Calculated properties

tetragonal silver copper thallium chloride (AgCuTl2Cl6) (I4/mmm), (100) slab, t_film = 6.9 Å; LDA; electron affinity χ: 6.30 eV
tetragonal Cs2MoOF5 (I4mm); HSE06; calculated bandgap energy: 3.36 eV
monoclinic Sn2Se3Te (Pm); r²SCAN+D3(BJ); cell length a: 6.363 angstrom; lattice parameter b: 3.909 angstrom; c-axis lattice parameter: 6.743 angstrom
orthorhombic Hf-Cr-Al compound HfCrAl4 (Pmma), point defect N_i×, 24-atom supercell; rev-vdW-DF2; electronic density of states near the Fermi level (within about 0.4 eV): 0.531 states/eV per atom; spin polarisation near the Fermi level: -7.61 %; cell spin magnetic moment: 3.74 μ_B; max. atomic spin moment ms: 0.984 μ_B
monoclinic palladium copper antimonide (Pd5Cu2Sb) (C2/m); PBEsol; electronic density of states near the Fermi level (within about 0.4 eV): 0.428 states/eV per atom
monoclinic titanium tin sulfide (TiSnS4) (P21/c); PET-MAD-S 1.6 (machine-learned potential); volume per atom: 19.4 Å³ per atom
Ba3FeO4 (R-3c), Al substituting for Fe, 1 in 4; HSE06 (remark: doubtful: the moment doesn't fit the electron count, so bands are partly filled on this k-mesh); calculated largest energy gap near the Fermi level: 2.571 eV; calculated E_gap (HOMO-LUMO): 0.000 eV; cell spin magnetic moment: 12.75 μ_B; max. atomic spin moment ms: 3.518 μ_B
orthorhombic magnesium tin oxide (MgSn2O5) (Cmc21), point defect V_Sn× (site 2 of 2), 32-atom supercell, elemental reference states; HSE06; formation energy E_f: 7.97 eV